LDA predicts that In_P^{0} in InAl3AsPSb2 (space group Pmm2) (32 atoms per supercell) has a calculated largest eigenvalue gap in the neighborhood of the Fermi level of 0.210 eV and a calculated energy of the lowest unoccupied state relative to the highest occupied state of 0.000 eV.
SevenNet-0 (machine-learned potential) predicts that Cu2Ga2Se3S (space group I4/mmm) has a bulk modulus of 81 GPa.
r²SCAN gives S_Mg^{0} (site 7 of 8) in MgS (space group P3m1) (Mg-rich case, periodic cell with 64 atoms) an E_f of 8.93 eV.
r2SCAN+rVV10 gives W2MoSi6 (space group C222) (remark: doubtful: it includes the strain energy of another functional's geometry) a formation energy of -0.33 eV per atom.
PBEsol gives the (100) surface of ZrNiSi2 (space group Pmn21) (d_slab = 9.7 Å) an E_vac − EF of 4.13 eV.
PBE gives the (100) surface of Si2CGe (space group Pmn21) (d_slab = 8.4 Å) an ionization energy of 4.89 eV.
LDA predicts that a free-standing 2D crystal of TiSnS4 (space group C2/m) (N = 2 layers) has an E_vac − EF of 6.52 eV.
r²SCAN predicts that a neutral O interstitial in ZnIn2Se4 (space group I-4) (under -1% of biaxial strain in the (001) plane, 35-atom cell, from the pure elements) (remark: doubtful: it includes the strain energy of another functional's geometry) has an E_f of -0.13 eV.
MACE-MPA-0 (machine-learned potential) gives Al5InP4As2 (space group Cm) a formation energy of -0.50 eV per atom.
PBEsol predicts that O substituting for N in Mg6N2PSb (space group P4/mmm) (10% O) has a lattice parameter a of 4.250 Å, a cell length c of 8.499 Å, an average distance from the dopant site to its 6 nearest neighbors of 2.164 Å and a ΔV/V (per-atom volumes) of 0.194 %.
PBE+D3(BJ) gives a free-standing 2D crystal of Janus SnSSe (space group P3m1) (1-layer-thick film) a cleavage energy of 0.34 J m⁻².
r²SCAN gives the (110) surface of Ru2PtCoAl2 (space group P4mm) (d_slab = 8.2 Å) (remark: doubtful: it includes the strain energy of another functional's geometry) an E_surf of 2.05 J m⁻².